crystal, space group, system, theory, remark, result
STe3W2, Cm, -, HSE06 hybrid DFT, -, effective mass of electrons 0.48 m₀
Ca2Pt3Zn, R-3m, -, optB88-vdW, -, average DOS within approximately ±0.4 eV of the Fermi level 0.367 states/eV per atom
pyrite-type CdSe2, -, "neutral selenium on the cadmium site (Se(Cd)), 24-atom supercell", r2SCAN meta-GGA, -, average nearest-neighbor outward relaxation at the defect site 0.003 Å; largest displacement of a host atom 0.027 Å
NbS8Sn3, -, "neutral niobium on the tin site (Nb(Sn)) (site 1 of 2) in a sheet, 36-atom supercell", vdW-DF-cx, -, average DOS within approximately ±0.4 eV of the Fermi level 0.205 states/eV per atom
(1 1 0) FeMgSc2 surface, P4/mmm, 11.0 Å thick film, MACE-MPA-0 (machine-learned potential), -, surface energy per unit area 1.18 J/m2
CdMg3S3Se2Zn, Cm, -, sX-LDA, doubtful: it includes the strain energy of another functional's geometry, formation energy referenced to the Cm phases of Cd4ZnS3Se2 and Mg4ZnS3Se2 3.098 meV per atom
Ca3OSi, Imma, "bromine on the silicon site (Br(Si)), site fraction 1/6", MS0, doubtful: it includes the strain energy of another functional's geometry, substitutional energy 1.20 eV
PdTa, P4/nmm, "cadmium on the palladium site (Cd(Pd)), site fraction 1/16", r2SCAN meta-GGA, -, substitutional energy 1.60 eV
CHfNZr, I-4m2, "neutral hafnium on the zirconium site (Hf(Zr)) (next to 4 C and 2 N), 32-atom supercell", r2SCAN meta-GGA, -, average DOS within approximately ±0.4 eV of the Fermi level 0.228 states/eV per atom
(11-20) C2InNb4P surface, P-6m2, 8.0 Å thick film, DFT (PBEsol), -, surface energy per unit area 2.66 J/m2
Mo3Nb4Rh, Pmmm, "hafnium on the niobium site (Hf(Nb)) (next to 4 Mo and 4 Rh), site fraction 1/16", PET-MAD-S 1.6 (machine-learned potential), -, substitutional energy -0.45 eV
V2Mo3Cr4, P-3m1, "(10-10) surface, 10.9 Å film", r2SCAN meta-GGA, -, workfunction 4.05 eV
Al2Ga3NP4, Cm, -, SevenNet-0 (machine-learned potential), without LO-TO splitting, highest phonon wavenumber at q = 0 (without LO–TO splitting) 489 cm-1
(10-10) Br3CsIn surface, R-3, 9.4 Å thick film, DFT (PBEsol), -, surface energy per unit area 0.15 J/m2
LiZrPdAl, F-43m, "Hf substituting for Zr, 1 in 8", WC, doubtful: it includes the strain energy of another functional's geometry, substitutional energy 0.13 eV
AgAl3Ni2, P4/mmm, -, AM05, -, calculated band gap 0.00 eV
Co2Fe, I4/mcm, -, DFT (PBEsol), -, formation enthalpy 0.29 eV/atom
Cu3Nb2O8, P-1, "zinc on the niobium site (Zn(Nb)), site fraction 1/4", r2SCAN meta-GGA, not the ground state; doubtful: two programs disagree under PBEsol, net spin magnetic moment per cell 2.998 μB
CdHg2MgTe4, I-42m, "gallium on the mercury site (Ga(Hg)), site fraction 1/8", DFT (PBEsol), -, substitutional energy 0.26 eV
Al3Ta5, Fmmm, "tin on the tantalum site (Sn(Ta)) (14-fold site), site fraction 1/20", r2SCAN meta-GGA, -, average DOS within approximately ±0.4 eV of the Fermi level 0.429 states/eV per atom
2H-TaSe2, P63/mmc, "Fe substituting for Ta, 1 in 8", DFT (PBEsol), -, average DOS within approximately ±0.4 eV of the Fermi level 0.517 states/eV per atom; net spin magnetic moment per cell 0.000 μB; maximum site-projected spin moment 0.000 μB
C3Nb5Ta, R3, "molybdenum on the tantalum site (Mo(Ta)), site fraction 1/4", r2SCAN meta-GGA, -, "a-axis lattice constant 5.415 Å; c-axis lattice parameter 14.89 Å; doped-site bond distance d_avg, averaged over the 3 nearest neighbours 2.139 Å; relative variation of the volume per atom -0.436 %"
(3 1 1) Ir3V surface, Pm-3m, 3.4 Å thick film, DFT (PBEsol), -, surface energy per unit area 3.49 J/m2
CaTiO3 (calcium titanium oxide), R-3, "(10-11) surface plane, 17.4 Å thick film", DFT-LDA, -, VBM depth below vacuum 5.20 eV